compound; case; functional; remark; result
4-layer stack of BN in Ab Ca Ac Cb stacking; anion positions in capital letters, lowest atomic plane first; HSE06 on r2SCAN+rVV10 geometries; not checked against measurements; calculated E_gap 5.67 eV
wurtzite Al0.75Sc0.25N alloyed with Zn at 8.33% of the metal sites and O at 8.33% of the non-metal sites; fully relaxed Al32Sc12Zn4N44O4 supercell, one special quasi-random structure; HSE06; this method missed its lab check; calculated E_gap (counting any defect levels) 4.45 eV
vacancy-compensated Gd-doped Pca2₁ ZrO2, Gd on 6.25% of cation sites and vacancies on 1.56% of O sites; (001) epitaxial film, -3% biaxial strain, alloy modeled by one Zr30Gd2O63 SQS; HSE06 on r2SCAN+rVV10 geometries; "not checked against measurements; 4f levels left out"; calculated E_gap (counting any defect levels) 5.16 eV
KTaO3 perovskite; (001) film at +1% biaxial strain, space group Amm2; HSE06 on r2SCAN+rVV10 geometries; not checked against measurements; calculated E_gap 3.65 eV
wurtzite Ga0.75Sc0.25N with Gd on 12.5% of the cation sites; stress-free, one quasi-random Ga30Sc12Gd6N48 cell; r2SCAN+rVV10; "the same calculation in HSE06 missed its lab check; 4f levels left out"; calculated E_gap (counting any defect levels) 2.59 eV
antipolar orthorhombic (Pbca) Hf0.5Zr0.5O2 with Ni on 9.38% of the cation sites and compensating vacancies on 4.69% of the O sites; stress-free, one quasi-random Zr15Hf14Ni3O61 cell; HSE06 on r2SCAN+rVV10 geometries; "not checked against measurements; an electronic state is unsure"; calculated E_gap (counting any defect levels) 3.92 eV
calcium-doped tetragonal HfO2 (space group P42/nmc) with Ca on 6.25% of its cation sites and compensating vacancies on 3.12% of its O sites; -2% biaxial strain relative to the polar phase's (001) plane, lowest-energy orientation for this phase, one Hf30Ca2O62 SQS cell; HSE06 on r2SCAN+rVV10 geometries; "not checked against measurements; the tetragonal cell is distorted, and is tetragonal only on average"; calculated E_gap (counting any defect levels) 5.73 eV
tetragonal (P42/nmc) Hf0.75Zr0.25O2 with uncompensated vacancies on 3.12% of the O sites; stress-free, one quasi-random Hf24Zr8O62 cell; HSE06 on r2SCAN+rVV10 geometries; not checked against measurements; calculated E_gap (counting any defect levels) 1.74 eV
wurtzite AlN with Gd on 8.33% of the cation sites; (0001) film at +3% biaxial strain, one quasi-random Al44Gd4N48 cell, lowest unconstrained path found for polarization reversal in 48 formula units; HSE06 on r2SCAN+rVV10 geometries; 4f levels left out; calculated E_gap (at the transition state) 4.16 eV
wurtzite AlN alloyed with Be and Si at 8.33% and 8.33% of the cation sites, respectively; fully relaxed Al40Be4Si4N48 supercell, one special quasi-random structure; LDA; the same calculation in HSE06 missed its lab check; calculated E_gap (counting any defect levels) 4.01 eV
vacancy-compensated Mg-doped Pca2₁ Hf0.5Zr0.5O2, Mg on 3.12% of cation sites and vacancies on 1.56% of O sites; -2% biaxially strained (001) film, disorder represented by a single Zr16Hf15MgO63 SQS, concerted polarization flip, polar and spacer layers exchanging roles; HSE06 on r2SCAN+rVV10 geometries; -; calculated E_gap (at the transition state) 5.49 eV
TiO2 in the rutile structure; (111) film, +2% epitaxial strain, C2 structure; HSE06 on r2SCAN+rVV10 geometries; "not checked against measurements; functionals give different space groups"; calculated E_gap 3.44 eV
cubic zinc-blende AlN with 12.5% of the cations substituted by B; fully relaxed Al42B6N48 supercell, one special quasi-random structure; HSE06 on r2SCAN+rVV10 geometries; this method missed its lab check; calculated E_gap (counting any defect levels) 4.41 eV
vacancy-compensated Y-doped Pca2₁ Hf0.5Zr0.5O2, Y on 6.25% of cation sites and vacancies on 1.56% of O sites; +2% biaxial strain relative to the polar phase's (001) plane, lowest-energy orientation for this phase, one Hf15Zr15Y2O63 SQS cell; HSE06 on r2SCAN+rVV10 geometries; not checked against measurements; calculated E_gap (counting any defect levels) 4.95 eV
polar Pca2₁ phase of ZrO2 with 6.25 cat.% Y and 6.25 cat.% Nb; 0 GPa, one Zr28Y2Nb2O64 quasirandom supercell, lowest of the unconstrained ferroelectric switching paths found, 32 formula units; HSE06 on r2SCAN+rVV10 geometries; -; calculated E_gap (at the transition state) 4.86 eV
baddeleyite-type (P21/c) ZrO2 with Sc substituting 6.25% of the cations, dopant-compensating vacancies on 1.56% of the O sites and additional uncompensated vacancies on 3.12% of the O sites; fully relaxed Zr30Sc2O61 supercell, one special quasi-random structure; PBEsol; not checked against measurements; calculated E_gap (counting any defect levels) 0.62 eV